First-principles data

Q: What does PBE0-D3(BJ) give for the gas-phase reaction CrCl2 → CrCl + Cl?
A: The Cr-Cl distance to the leaving ligand in the reactant is 2.167 Å, the total Wiberg-Mayer bond order to the leaving ligand is 0.77, the relaxed force constant of the bond that breaks is 229 N/m, the Bader charge on the leaving ligand in the reactant is -0.64 e and the electronic dissociation energy to unrelaxed fragments is 369 kJ/mol.